DFT results

DFT (r2SCAN) predicts that BiMgLi (space group Cmmm) has a V/N of 30 Å^3/atom.

DFT (r2SCAN) gives the (10-1) surface of Ca2PdSi (space group P21/m) an E_surf of 0.6 J/m2.

DFT (r2SCAN) gives TaO(AsO4) (space group Cc) an ε_∞ of 3.85, a lowest optical phonon frequency at Γ of 62 cm-1, a frequency of the highest optical mode at the Γ point (LO–TO splitting included) of 1023 cm-1 and an average frequency of the IR-active modes of 90 cm-1.

DFT (r2SCAN) predicts that P-gold(I) bromide has a net magnetization of 0.0 μB per atom.